{"compound": "w-AlN", "system": "pair made of Ca substituting for Al and Hf substituting for Al (CaAl–HfAl), charge +1, spin 1/2, about C1 symmetry, nucleus: Ca with 5 N at 2.16 to 2.76 Å, part of the defect, 2.19 Å from the atom with the most spin", "method": "PBEsol on HSE06 geometries", "remark": "the sign means little, as η is near 1", "CQ(⁴³Ca) [MHz]": 2.75}
{"compound": "monoclinic HfO2", "system": "pair made of Ca substituting for Hf and Nb substituting for Hf (CaHf–NbHf), charge -2, spin 1/2, about C1 symmetry, nucleus: Ca with 7 O at 2.21 to 2.41 Å, part of the defect, 3.26 Å from the atom with the most spin", "method": "PBEsol on HSE06 geometries", "CQ(⁴³Ca) [MHz]": -1.47, "local spin population from Voronoi analysis [electrons]": 0.001}
{"compound": "bixbyite Y2O3", "system": "pair made of Ca substituting for Y and a H interstitial defect (Ca(Y)–H(i)), charge -1, spin 1/2, on the Y site with 6 O at a mean 2.28 Å, about C1 symmetry, nucleus: Ca with 6 O at 2.36 to 2.38 Å, part of the defect, 4.15 Å from the atom with the most spin", "method": "r²SCAN on HSE06 geometries", "remark": "this charge is never the stable one", "CQ(⁴³Ca) [MHz]": -3.74, "local spin population from Voronoi analysis [electrons]": 0.004}